Q: What does GGA-PBEsol give for a neutral S vacancy in Ni3S4 (Fd-3m) (28-atom cell)?
A: The average outward relaxation of the first-neighbor shell around the defect is 0.169 Å and the maximum change in position of a host atom is 0.445 Å.

Task: estimate the GGA-PBEsol result for a Nb_Mo center in AgMo (P2_1/m, No. 11) (site fraction 1/16).
Answer: density of states within about 0.4 eV of the Fermi energy 0.564 states/eV per atom